Computed values

* NbPdSi in Pnma, +1% biaxial strain in the (001) plane: HSE06 density of states within about 0.4 eV of the Fermi level 0.415 states/eV per atom, energy relative to the unstrained cell 2.820 meV/atom, mean in-plane stress, positive in tension 3.177 GPa